Computed values

Crystal, Space group, System, Theory, Remark, Result
α-cristobalite SiO2(101) surface with 4.9 single silanol groups per nm², -, "band of the O-H stretch of hydrogen-bonded OH bonded to Si (one mode per cell) at the reacting site before the step O-Hf(C5H5)2Cl* + H2O → O-Hf(C5H5)2(OH)* + HCl (earlier: HfCp2Cl2 binds at O-H and loses Cl as HCl), 1.6 nm² cell", rev-vdW-DF2, such values missed their lab check in r2SCAN+rVV10, wave number (harmonic) 3419 cm-1
HZO (HfZrO4), "Pc, #7", "Al_Zr–N_O complex, polar orthorhombic phase, Hf and Zr in alternate (001) planes, charge +3, at a 3-fold site of O, C1 symmetry, local vibrational mode: the 2nd highest of 2, an asymmetric O-N-O stretch", DFT-r2SCAN, "its lab check passed, but had no case like this", wave number within the harmonic approximation 932 cm-1; harmonic vibrational frequency with the defect's ¹⁴N replaced by ¹⁵N 914 cm-1
amorphous InGaZnO4 with 6.9 OH per nm², -, "band of the bend of OH bonded to two Zn (mixed with the bend of OH bonded to Ga and In; the lower in wavenumber of 2 such; one mode per cell) at the reacting site before the step O-SiH2(NEt2)* + H2O → O-SiH2(OH)* + HNEt2 (earlier: SiH2(NEt2)2 binds at O-H and loses NEt2 as HNEt2), 1.2 nm² cell", r2SCAN+rVV10, "such values missed their lab check in r2SCAN+rVV10; one small patch, and a learned potential made the glass", wave number (harmonic) 702 cm-1; harmonic frequency ω of the deuterated analog (D for H) 517 cm-1
aluminum nitride (AlN), -, "N_i–N_i complex, charge -2, Cs symmetry, local vibrational mode: the 2nd highest of 2, an asymmetric N-N-Al stretch", PBEsol at r2SCAN's lattice, -, wave number within the harmonic approximation 1021 cm-1
4H-silicon carbide, -, "Mg_Si–S_C complex, 4H polytype, charge 0, C3v symmetry, local vibrational mode: the highest of 3, mostly of atoms other than the defect's Mg, 2-fold degenerate", PBEsol at r2SCAN's lattice, may lie within the host's longitudinal optical band, wave number within the harmonic approximation 964 cm-1
H-terminated Si(001)-(2×1), -, "band of the wag of BH2 bonded to two Si (mixed with the antisymmetric Si-B stretch of BH2 bonded to two Si; one mode per cell) at the reacting site after the step BH3(g) + H* → BH2* + H2(g) (at a surface Si atom), 2.4 nm² cell", r2SCAN+rVV10, "other bonds also changed, which the equation doesn't show; the product may have lower forms", wave number (harmonic) 771 cm-1; harmonic frequency ω of the deuterated analog (D for H) 676 cm-1
hafnium dioxide (HfO2), "Pca21, #29", "C_O, charge +3, at a 4-fold site of O, C1 symmetry, local vibrational mode: the 2nd highest of 2, an asymmetric O-C-O stretch", DFT-r2SCAN, "its lab check passed, but had no case like this", "wave number within the harmonic approximation 973 cm-1; harmonic vibrational wavenumber after ¹²C → ¹³C isotopic substitution of the defect's C 949 cm-1; ω_harm (¹⁶O→¹⁸O, one O at 1.40 Å from defect C) 961 cm-1"
rhombohedral LaAlO3, R-3c, "N on O's site next to Sr on La's site, charge +2, C1 symmetry, local vibrational mode: the 2nd highest of 3 found about its light atoms, mainly a stretch of O-N", HSE06 at r2SCAN's lattice, "its lab check passed, but had no case like this", wave number within the harmonic approximation 898 cm-1
adsorbate-free Ir(111), -, "band of the Mo-O stretch of O bonded to Mo (one mode per cell) at the reacting site after the step MoO2Cl* → MoO2* + Cl* (earlier: MoO2Cl2 dissociates at its bond to Cl), 1.0 nm² cell", DFT-PBEsol, such values missed their lab check in r2SCAN+rVV10; the product may have lower forms, wave number (harmonic) 965 cm-1
gallium(III) arsenide (GaAs), -, "N_As–Sn_Ga complex, charge 0, C3v symmetry, local vibrational mode: the highest of 2, 2-fold degenerate", PBEsol at r2SCAN's lattice, -, harmonic wavenumber for a supercell of 64 lattice sites with single-k-point sampling 443 cm-1
adsorbate-free Ru(0001), -, "band of the skeletal bend at N bonded to two C and two Ru (mixed with the antisymmetric Ru-N stretch of N bonded to two C and two Ru; the 2nd highest in wavenumber of 3 such; one mode per cell) at the reacting site before the step NMe2* → MeN=CH2* + H* (earlier: NMe2 is adsorbed alone), 1.0 nm² cell", DFT-PBEsol, such values missed their lab check in r2SCAN+rVV10, wave number (harmonic) 403 cm-1
surface-hydroxylated α-Al2O3(0001) with bridge-bonded OH at an areal density of 15.3 nm⁻², -, "band of the rock of CH3 bonded to Si (mixed with the bend of OH bonded to two Al; the highest in wavenumber of 3 such; 3 modes per cell) at the reacting site before the step O-SiMe3* + TiCl4 → O-TiCl3* + SiMe3Cl (earlier: SiMe3(NMe2) binds at O-H and loses NMe2 as HNMe2), 1.4 nm² cell", DFT-PBEsol, such values missed their lab check in r2SCAN+rVV10, intensity-weighted centroid of the harmonic frequencies 809 cm-1
"(NH2 + H)/GaN(10-10) at full coverage (one NH2 atop each surface Ga, one H atop each surface N)", -, "band of the wag of NH2 bonded to Ga (one mode per cell) at the reacting site after the step N-H* + SiMe3(NMe2) → N-SiMe3* + HNMe2, 1.0 nm² cell", r2SCAN+rVV10, the product may have lower forms, wave number (harmonic) 709 cm-1; harmonic frequency ω of the deuterated analog (D for H) 529 cm-1
β-Si3N4(0001) with 6.0 NH2 and 6.0 NH per nm², -, "band of the Si-N stretch of NH2 bonded to Si (mixed with the motion of the slab's own bonds; the higher in wavenumber of 2 such; 2 modes per cell) at the reacting site before the step N-H* + N-Hf(NH2)3* → (N)2Hf(NH2)2* + NH3 (earlier: HfCl4 binds at N-H and loses Cl as HCl, then NH3 replaces the grafted group's Cl with NH2, releasing HCl (three times)), 1.5 nm² cell", DFT-PBEsol, "such values missed their lab check in r2SCAN+rVV10; less sure, as it couples to atoms that were held", intensity-weighted centroid of the harmonic frequencies 835 cm-1
bixbyite In2O3, Ia-3, "N on O's site next to Ti on In's site, charge +3, C1 symmetry, local vibrational mode: the highest of 2 found about its light atoms, mainly a stretch of O-N", RPBE at r2SCAN's lattice, "its lab check passed, but had no case like this", wave number within the harmonic approximation 1045 cm-1
bare W(110), -, "band of the C-H stretch of CH3 bonded to N (the higher in wavenumber of 2 such; 2 modes per cell) at the reacting site after the step SiMe3(NMe2) → SiMe3* + NMe2*, 1.1 nm² cell", r2SCAN+rVV10, such values missed their lab check in r2SCAN+rVV10; the product may have lower forms, intensity-weighted centroid of the harmonic frequencies 2977 cm-1; 0→1 transition wavenumber (Morse oscillator estimate) 2821 cm-1; harmonic frequency ω of the deuterated analog (D for H) 2188 cm-1
adsorbate-free Ge(100) with tilted dimers in a p(2×2) arrangement, -, "band of the N-C stretch of CH2 bonded to C and N (2 modes per cell) at the reacting site after the step Hf(NEtMe)4 → Hf(NEtMe)3* + NEtMe*, 1.3 nm² cell", DFT-PBEsol, another conformer than in r2SCAN+rVV10; the product may have lower forms, intensity-weighted centroid of the harmonic frequencies 834 cm-1
bare Al(111), -, "band of the umbrella of CH3 bonded to N (2 modes per cell) at the reacting site after the step SiMe3(NMe2) → SiMe3* + NMe2*, 1.1 nm² cell", DFT-PBEsol, such values missed their lab check in r2SCAN+rVV10; the product may have lower forms, intensity-weighted centroid of the harmonic frequencies 1372 cm-1
2H-tungsten disulphide, -, "N_S, 2H polytype, at the measured lattice, charge 0, C3v symmetry, local vibrational mode: the highest of 3", DFT-PBEsol, -, wave number within the harmonic approximation 600 cm-1
bixbyite scandium(III) oxide, -, "N_O–V_Sc complex, charge +4, C1 symmetry, local vibrational mode: the 2nd highest of 5 found about its light atoms", RPBE at r2SCAN's lattice, "its lab check passed, but had no case like this", wave number within the harmonic approximation 1294 cm-1